DFT results

## AuPtTi (No. 129)
PET-MAD-S 1.6 (machine-learned potential) results
elastic constant C44: 69.67 GPa
Poisson's ratio (Hill average): 0.367

## Fe<sub>2</sub>BaSb<sub>2</sub> (No. 139)
PET-OMat-S (machine-learned potential) results
remark: not the ground state
elastic constant C44: 33.83 GPa
Poisson's ratio (Hill average): 0.310
longitudinal speed of sound in a polycrystal: 3.603 km/s
transverse speed of sound in a polycrystal: 1.892 km/s
elastic Debye temperature: 219.5 K

## Al<sub>2</sub>Ni<sub>5</sub>La (No. 139)
PET-OMat-S (machine-learned potential) results
elastic constant C44: 35.75 GPa
Poisson's ratio (Hill average): 0.351
longitudinal speed of sound in a polycrystal: 4.809 km/s
transverse speed of sound in a polycrystal: 2.305 km/s
elastic Debye temperature: 321.3 K

## Mo<sub>4</sub>Ru<sub>2</sub>Nb<sub>3</sub> (No. 164)
DFT (PBEsol) results
elastic constant C44: 106.7 GPa
Poisson's ratio (Hill average): 0.328
longitudinal speed of sound in a polycrystal: 6.132 km/s
transverse speed of sound in a polycrystal: 3.100 km/s
elastic Debye temperature: 414.7 K

## Cs<sub>2</sub>SeCl<sub>4</sub>Br<sub>2</sub> (No. 139)
PET-OMat-S+D3(BJ) (machine-learned potential) results
elastic constant C44: 9.41 GPa
Poisson's ratio (Hill average): 0.251
longitudinal speed of sound in a polycrystal: 2.400 km/s
transverse speed of sound in a polycrystal: 1.385 km/s
elastic Debye temperature: 143.7 K

## Ag<sub>4</sub>Ti<sub>3</sub> (No. 139)
PET-OMat-S (machine-learned potential) results
elastic constant C44: 73.76 GPa
Poisson's ratio (Hill average): 0.353

## ordered Cs<sub>0.5</sub>K<sub>0.5</sub>GaPb (No. 99)
SevenNet-0 (machine-learned potential) results
elastic constant C44: 6.73 GPa
Poisson's ratio (Hill average): 0.329
longitudinal speed of sound in a polycrystal: 2.172 km/s
transverse speed of sound in a polycrystal: 1.097 km/s
elastic Debye temperature: 110.3 K

## Sn<sub>2</sub>Ru<sub>2</sub>LaSr (No. 99)
MACE-MPA-0 (machine-learned potential) results
elastic constant C44: 18.09 GPa
Poisson's ratio (Hill average): 0.277
longitudinal speed of sound in a polycrystal: 3.434 km/s
transverse speed of sound in a polycrystal: 1.908 km/s
elastic Debye temperature: 213.8 K

## Mg3Sc3Pt2 (P-62m)
DFT (PBEsol) results
elastic constant C44: 30.22 GPa
Poisson's ratio (Hill average): 0.353
longitudinal speed of sound in a polycrystal: 4.399 km/s
transverse speed of sound in a polycrystal: 2.096 km/s
elastic Debye temperature: 258.7 K

## BiBaLi (No. 194)
PET-MAD-S 1.6 (machine-learned potential) results
elastic constant C44: 22.07 GPa
Poisson's ratio (Hill average): 0.179
longitudinal speed of sound in a polycrystal: 3.014 km/s
transverse speed of sound in a polycrystal: 1.885 km/s
elastic Debye temperature: 191.2 K

## Ga7NAs6 (R3)
PET-OMat-S (machine-learned potential) results
elastic constant C44: 37.98 GPa
Poisson's ratio (Hill average): 0.233
Vickers hardness (empirical estimate): 6.530 GPa
longitudinal speed of sound in a polycrystal: 4.870 km/s
transverse speed of sound in a polycrystal: 2.873 km/s
elastic Debye temperature: 340.6 K

## SnSrSc<sub>2</sub>O<sub>6</sub> (No. 146)
SevenNet-0 (machine-learned potential) results
elastic constant C44: 53.45 GPa
Poisson's ratio (Hill average): 0.316
longitudinal speed of sound in a polycrystal: 6.582 km/s
transverse speed of sound in a polycrystal: 3.417 km/s
elastic Debye temperature: 480.3 K

## CuCo<sub>3</sub>Ta<sub>2</sub> (No. 166)
SevenNet-l3i5 (machine-learned potential) results
elastic constant C44: 48.97 GPa
Poisson's ratio (Hill average): 0.371
longitudinal speed of sound in a polycrystal: 5.032 km/s
transverse speed of sound in a polycrystal: 2.279 km/s
elastic Debye temperature: 325.5 K

## ordered GaP<sub>0.5</sub>As<sub>0.25</sub>Sb<sub>0.25</sub> (No. 156)
DFT (PBEsol) results
elastic constant C44: 33.06 GPa
Poisson's ratio (Hill average): 0.260
Vickers hardness (empirical estimate): 5.830 GPa
longitudinal speed of sound in a polycrystal: 4.927 km/s
transverse speed of sound in a polycrystal: 2.805 km/s
elastic Debye temperature: 327.7 K

## Sn<sub>3</sub>SbO<sub>4</sub>F<sub>3</sub> (No. 146)
SevenNet-l3i5 (machine-learned potential) results
elastic constant C44: 12.35 GPa
Poisson's ratio (Hill average): 0.180
longitudinal speed of sound in a polycrystal: 2.343 km/s
transverse speed of sound in a polycrystal: 1.464 km/s
elastic Debye temperature: 175.9 K

## ordered LiBaSb<sub>0.5</sub>As<sub>0.5</sub> (No. 187)
PET-OMat-S+D3(BJ) (machine-learned potential) results
elastic constant C44: 30.33 GPa
Poisson's ratio (Hill average): 0.201
longitudinal speed of sound in a polycrystal: 3.859 km/s
transverse speed of sound in a polycrystal: 2.361 km/s
elastic Debye temperature: 253.8 K